DFT results

## FePt2 (space group P63/mmc), (11-20) surface, 8.6 Å film
DFT-LDA results
D(E) averaged from about 0.2 eV below to about 0.2 eV above E_F: 1.008 states/eV per atom
largest atomic spin magnetic moment: 3.225 Bohr magnetons

## Ba3LaO4 (space group I4/mmm), (100) surface, 5.4 Å film
r²SCAN+D4 results
vacuum work function: 2.63 eV

## YWN₃ (space group Ama2)
DFT-LDA results
remark: doubtful: it includes the strain energy of another functional's geometry
ΔH_f: -1.52 eV per atom

## Pb₄SnSe₃TeS (space group Pm)
DFT (r2SCAN) results
remark: doubtful: it includes the strain energy of another functional's geometry
mixing enthalpy with respect to R3m Pb₄SnSe₃Te₂ and R3m Pb₄SnSe₃S₂: 17.93 meV atom⁻¹

## FeCo3 (space group R-3m)
DFT (PBEsol) results
magnetic moment per atom: 1.79 μ_B/atom

## PbPtF₆ (space group R-3m)
hybrid DFT (HSE06) results
cell length a: 7.364 Å
c-axis length: 7.137 Å
calculated density: 7.673 g/cm3
mean nearest-neighbour distance: 2.039 Å
Pb–neighbour distance averaged over the 12 closest atoms: 2.767 Å
experimental value: a = 7.23, c = 7.07 Å (BaGeF6 type, powder), density = 7.98 g/cm³ (BaGeF6 type, powder)

## BaCu2O2 (space group I41/amd), Ni substituting for Cu, 1 in 12
DFT (PBEsol) results
remark: doubtful: it relaxed to a cell whose proportions differ from the given one's by over 8%
total spin magnetic moment of the cell: 1 Bohr magnetons
largest atomic spin magnetic moment: 0.705 Bohr magnetons

## MgSc₂In (space group Fm-3m), neutral Mg_Sc, 32-atom simulation cell
DFT (PBEsol) results
D(E) averaged from about 0.4 eV below to about 0.4 eV above E_F: 0.767 states/eV per atom

## Ta2Nb5 (space group R-3m), (0001) surface, 19.9 Å film
DFT (r2SCAN) results
D(E) averaged from about 0.2 eV below to about 0.2 eV above E_F: 1.240 states/eV per atom

## TiSn₂S₆ (space group R-3), 2D slab, 1-layer
rev-vdW-DF2 results
IP: 6.87 eV

## Y2Pt4ZnGa3 (space group C222), Ge substituting for Ga (8-fold site), 1 in 9
AM05 results
D(E) averaged from about 0.4 eV below to about 0.4 eV above E_F: 0.486 states/eV per atom

## Ca₄AgAuCu₈As₆ (space group I-42m)
hybrid DFT (HSE06) results
remark: doubtful: it includes the strain energy of another functional's geometry
ΔH_f: -0.54 eV per atom

## TaNbAgS₄ (space group P3m1)
rVV10 results
lowest ω_opt(Γ) (< 0 if imaginary): 27.87 cm⁻¹

## Ti3CrMn4 (space group P4/mmm)
DFT (r2SCAN) results
remark: doubtful
spin polarization near the Fermi level: -41.06 %
largest atomic spin magnetic moment: 3.176 Bohr magnetons

## spinel zinc gallate
HISS results
theoretical maximum bandgap in the neighbourhood of the Fermi energy: 5.478 eV
theoretical energy gap between occupied and unoccupied states: 5.478 eV

## Mg₃VRh₄ (space group R-3m), Fe_Rh (next to 7 Mg, 6 Rh and 1 V), 1 in every 16 substituted
DFT (PBEsol) results
D(E) averaged from about 0.4 eV below to about 0.4 eV above E_F: 0.498 states/eV per atom

## Ca₂ZnNAs (100) surface (space group P2₁/m), 19.0 Å thick film
DFT (PBEsol) results
electron affinity χ: 1.78 eV

## Ga₄Al₄AsPSb₆ (space group Cm)
MS1 results
remark: doubtful: it includes the strain energy of another functional's geometry
ΔH_f: -0.19 eV per atom

## CeNi₂Si₂ (space group I4/mmm), neutral Ce_Ni, 25-site supercell, all Δμ = 0 relative to the elemental phases
r²SCAN+rVV10 results
formation energy: 3.21 eV

## YCo₂Ga₂ (space group I4/mmm), Lu_Y, 1 in every 5 substituted
DFT (PBEsol) results
D(E) averaged from about 0.4 eV below to about 0.4 eV above E_F: 0.734 states/eV per atom

## MgHgS₂ (space group P1), Zn_Mg (site 1 of 2), 1 in every 8 substituted
r²SCAN-L results
theoretical maximum bandgap in the neighbourhood of the Fermi energy: 1.256 eV
theoretical energy gap between occupied and unoccupied states: 1.256 eV

## ZrTa₂Nb₃ (space group P4/mmm), neutral Nᵢ, 24-atom simulation cell
DFT (PBEsol) results
D(E) averaged from about 0.4 eV below to about 0.4 eV above E_F: 1.251 states/eV per atom

## L10 VPt (110) surface, 5.7 Å thick film
MEAM (force field) results
surface energy σ: 2.79 J m⁻²

## VIr₃ (10-10) surface (space group P6₃/mmc), 9.4 Å thick film
MS-B86bl results
vacuum work function: 5.12 eV